formula, space group, system, method, remark, result
ordered Si3.5Ge1.5C2, "Imm2, #44", "biaxially strained by -3.6% in the (001) plane, cell otherwise fixed", MACE-MPA-0 (machine-learned potential), -, energy relative to the unstrained structure 35.28 meV atom⁻¹; direction-averaged in-plane stress σip (positive for tension) -12.70 GPa
ordered TiGe0.25Si1.75, "C2, #5", under uniaxial strain of +1.5% in the [001] direction, PET-OMAD-S (machine-learned potential), -, energy relative to the unstrained structure 3.237 meV atom⁻¹; longitudinal stress in uniaxial tension (+) or compression (−) 4.818 GPa
La3Ni2B2N3, I4/mmm, -1.2% biaxial strain in the (001) plane, MACE-MPA-0 (machine-learned potential), -, energy relative to the unstrained structure 2.739 meV atom⁻¹; direction-averaged in-plane stress σip (positive for tension) -2.620 GPa
CoRuTaTi, "P4mm, #99", biaxially strained by +3% in the (110) plane, MACE-MPA-0 (machine-learned potential), -, energy relative to the unstrained structure 17.75 meV atom⁻¹; direction-averaged in-plane stress σip (positive for tension) 6.326 GPa
CdSnO3, C2/m, +0.8% biaxial strain in the (100) plane, MACE-MPA-0 (machine-learned potential), -, energy relative to the unstrained structure 0.716 meV atom⁻¹; direction-averaged in-plane stress σip (positive for tension) 0.996 GPa
HfO6SnZn2, "R3, #146", "biaxially strained by +2% in the (0001) plane, cell otherwise fixed", DFT (PBE), "doubtful: the cells may differ in a second way, such as a distortion that only some of them made, so their differences needn't come from the stated change", energy relative to the unstrained structure 9.819 meV atom⁻¹; direction-averaged in-plane stress σip (positive for tension) 5.576 GPa
wurtzite InN, P63mc, +1.5% biaxial strain in the (0001) plane, GFN1-xTB (tight binding), -, energy relative to the unstrained structure 3.179 meV atom⁻¹; direction-averaged in-plane stress σip (positive for tension) 1.932 GPa
AlC2GeSc4, "P-6m2, #187", under uniaxial strain of +1.5% in the [0001] direction, PET-OMat-S (machine-learned potential), -, energy relative to the unstrained structure 2.147 meV atom⁻¹; longitudinal stress in uniaxial tension (+) or compression (−) 2.651 GPa
cubic perovskite BaO3Ti, -, "biaxially strained by +1.6% in the (001) plane, cell otherwise fixed", PET-OMat-S (machine-learned potential), -, energy relative to the unstrained structure 7.485 meV atom⁻¹; direction-averaged in-plane stress σip (positive for tension) 5.474 GPa
AgAlCoCu, "I-4m2, #119", biaxially strained by +2% in the (001) plane, PET-OMat-S (machine-learned potential), -, energy relative to the unstrained structure 4.419 meV atom⁻¹; direction-averaged in-plane stress σip (positive for tension) 2.019 GPa
TaVO5, P21/m, "+3.6% biaxial strain in the (001) plane, other dimensions held", PBE+D3(BJ), -, energy relative to the unstrained structure 23.84 meV atom⁻¹; direction-averaged in-plane stress σip (positive for tension) 8.088 GPa
ZrW2MoN4, P2/m, +1.6% uniaxial strain along [100], SevenNet-0 (machine-learned potential), -, energy relative to the unstrained structure 2.778 meV atom⁻¹; longitudinal stress in uniaxial tension (+) or compression (−) 5.228 GPa
PbFCl-type BrFSr, -, under uniaxial strain of -2% in the [110] direction, r2SCAN meta-GGA, -, energy relative to the unstrained structure 1.611 meV atom⁻¹; longitudinal stress in uniaxial tension (+) or compression (−) -1.110 GPa
Si, "I-43m, #217", under uniaxial strain of +1.2% in the [001] direction, GFN1-xTB (tight binding), -, energy relative to the unstrained structure 0.957 meV atom⁻¹; longitudinal stress in uniaxial tension (+) or compression (−) 1.064 GPa
Fe9Pd2Pt, "P4/mmm, #123", "biaxially strained by +1% in the (001) plane, cell otherwise fixed", MACE-MPA-0 (machine-learned potential), -, energy relative to the unstrained structure 2.417 meV atom⁻¹; direction-averaged in-plane stress σip (positive for tension) 2.949 GPa
Ba4BiSb, "I4mm, #107", biaxially strained by -2% in the (001) plane, AM05, -, energy relative to the unstrained structure 5.497 meV atom⁻¹; direction-averaged in-plane stress σip (positive for tension) -1.026 GPa